Mg diffusion along the coincident-site Mo(110)/TiN(111) heterointerface (Ti-terminated TiN), commensurate 14:13 interface supercell, rotated 0.8°, TiN strained 0.2%/-2.7% by r2SCAN (remark: this method missed its lab check; an idealized interface) -> activation energy for migration of the Mg–vacancy pair on Mo sites along [-111] 1.66 eV, activation energy for migration of the Mg–vacancy pair on Mo sites along [1-12] 1.66 eV, activation energy for migration of the Mg interstitial or interstitialcy along [-111] 0.71 eV, activation energy for migration of the Mg interstitial or interstitialcy along [1-12] 0.71 eV
bare Ti(0001), ordered monolayer of the carboxylic acid C7H6O2 (R-COOH → RCOO* + ½ H2, R = phenyl), 3.37 molecules per nm², 1 per cell by r2SCAN+rVV10 on rev-vdW-DF2 geometries (remark: not checked against measurements; r2SCAN+rVV10's magnetism here may be an artefact; a carboxylate has bent over, and binds through its carbon too; without spin, though the layer may be magnetic) -> reaction energy per molecule relative to the uncoated surface and gas-phase molecules (negative = favorable) -5.75 eV